| crystal | space group | case | functional | remark | result |
|---|---|---|---|---|---|
| gas-phase dissociative electron attachment e⁻ + CoCp(chd) → CoCp⁻ + chd | - | chd: 1,3-cyclohexadiene | r²SCAN-D4//ωB97X-D3(BJ) | not checked against measurements; a structure keeps a stray imaginary mode | thermochemical threshold E_th(0 K) 2.22 eV |
| monoclinic HfO₂ | P2₁/c | (La_Hf + Zr_Hf) complex, M_tot = 3 μ_B at q = +2, M_tot = 2 μ_B at q = +1 | HSE06 | - | mass-weighted displacement ΔQ between charge states +2 and +1 3.27 amu^½ Å; peak atomic displacement for the +2/+1 charge-state pair 0.14 angstrom |
| AlN(0001), with three F for every four top Al atoms | - | C atom (in C2H6Ga; bonded to 3 H and Ga) of reacted GaMe3 (split into C2H6Ga (on Al and F) and CH3 (on Al)), coverage 1.00 per nm² | HSE06 ΔSCF on r²SCAN+rVV10 geometries | not checked against measurements; the slab has an unscreened polarization field; other products may be lower | C 1s core-level shift relative to C bonded to 3 H and Ga in gas-phase GaMe3 0.35 eV |
| SiH₃CH₃* dissociation to CH₃* and SiH₃* on the Si-terminated NbSi₂(101̄2) surface at a precoverage of 16.3 F nm⁻² | - | slab cell with a surface area of 1.53 nm² | optB88-vdW//rev-vdW-DF2 | the same calculation in rev-vdW-DF2 missed its lab check on clean surfaces' barriers; the surface itself rearranges; the layer rearranges into a higher form than its reference, and a lower one may exist; the layer has a lower arrangement that the search missed; may include a further rebuilding of the surface; a lower path, on which other bonds change too, may exist | reverse barrier height, E_b,rev, from products at infinite separation on the surface 4.04 eV |
| Si(100)-(2×1), with one Br on each dimer atom | - | etch step (*Si)2SiBr2 + Cl(g) → (*Si)SiBr2Cl + *Si• (Cl• breaking the Si-Si back bond; once the site has reacted with 1 Br2), 1.18 nm² cell | r²SCAN+rVV10 | includes the strain of a crowded layer; its electronic state is in doubt; one ligand starts as a bridge to another atom; other bonds change too | ZPE correction to the activation energy from the adsorbed state -0.01 eV |
| hexagonal La₂O₃ | - | (Hf_La + Sr_La) complex, charge +1, spin 1/2, about C1 symmetry, nucleus: O with 1 O at 2.42 Å and 5 La at 2.66 to 2.81 Å, with the most spin | DD-PBE0 on HSE06 geometries | a lower, rearranged state exists | isotropic ¹⁷O hyperfine constant A_iso -55.7 MHz; anisotropic ¹⁷O hyperfine coupling constant b (A∥ = a + 2b) -110 MHz; ¹⁷O quadrupolar coupling constant C_Q -12.8 MHz; integrated spin magnetization in the atom's Voronoi volume 0.735 electrons |
| wurtzite GaN | P6₃mc | (B_Ga + F_N) complex, charge +1, spin 1/2, about C1 symmetry, nucleus: Ga with 3 N at 1.95 to 1.96 Å, with the most spin | r²SCAN on HSE06 geometries | this charge is never the stable one; the isotropic part lacks core polarization; in a test radical the isotropic part was over 25% off the all-electron value | ⁶⁹Ga isotropic hyperfine coupling 2304 MHz; dipolar hyperfine coupling T(⁶⁹Ga) (A∥ = A_iso + 2T) 83.6 MHz |
| reaction Mo(PhMe)2* → Mo(cyclo[C(CH2)CHCHCHCHCH])(PhMe)* + H* on Mo(110) precovered with 9.1 CO per nm² | - | slab cell with a surface area of 1.75 nm² | RPBE//rev-vdW-DF2 | any barrier to entering the layer is left out | transition-state energy relative to the gas-phase reactant 1.68 eV |
| N dangling bond (backed by two Si) with added H near the interface of Si₃N₄ on the polar faces of Al₀.₂₅Ga₀.₇₅N | - | amorphous Si₃N₄ on Al₀.₂₅Ga₀.₇₅N(0001) (metal polarity), interface 1, 5.3 Å into the Si₃N₄ | r²SCAN | one site in one model; a lower structure may be missing; not checked against measurements | passivation reaction energy relative to H₂ molecules, with the Fermi level at Al₀.₂₅Ga₀.₇₅N midgap (negative if exothermic) -2.02 eV |
| reaction Rh(C2H4)2(acac)* → Rh(CH3C(O)CHC(CH2)O)(C2H4)2* + H* on Rh(211) precovered with 7.9 NH per nm² | - | 1.78 nm² cell, acac: acetylacetonate | RPBE//rev-vdW-DF2 | the reactant is unbound in this method, so this means little | activation barrier relative to the adsorbed reactant 1.39 eV |
| alpha-quartz O₂Si | P3₂21 | (S_O + Zr_Si) complex, M_tot = 1 μ_B at q = +1, M_tot = 0 μ_B at q = 0 | r²SCAN + one-dimensional multiphonon theory with HSE06 coupling | it has rearranged away from the named sites; one vibration describes it poorly; depends on where the coupling is taken; such values missed their lab check badly, and real capture can be far faster | hole capture cross-section σ_p at 300 K via direct multiphonon emission, defect charge q = 0 before capture 1.6e-15 cm² |
| amorphous oxide of Ga and Zn in the atomic ratio 1:5 | - | Zn atom (bonded to 4 O at 1.98 to 2.04 Å) (the higher in coupling of 2 such), quenched structure 6, no defects | LAK on r²SCAN geometries | such values missed their lab check; a learned potential made the glass | ⁶⁷Zn quadrupolar coupling constant C_Q 37.3 MHz |